compound, system, theory, remark, reactive adsorption energy from the gas (negative if exothermic) [eV]
XeF₂ adsorbed on the hydrogen-terminated Si₀.₅Ge₀.₅(100) surface with a (2×1) dimer reconstruction and a single H on each dimer atom, "coverage 0.82 per nm², reacted: split into Xe (unbound), F (on Si) and F (on Ge), 2 Xe-F bonds opened", RPBE-D3//r2SCAN+rVV10, not checked against measurements; one random arrangement of the alloy; other products may be lower, -5.43
"InMe3 adsorbed on Si(100)-(2×1), with one H on each dimer atom", "coverage 0.85 per nm², reacted: split into InCH3 (on Si) and 2 × CH3 (on Si), 2 In-C bonds opened", r2SCAN+rVV10, not checked against measurements; other products may be lower, -1.52